Calculated properties

BLYP run on CoNi₃GeSi₃ (Pm, No. 6) finished: calculated band gap = 0.00 eV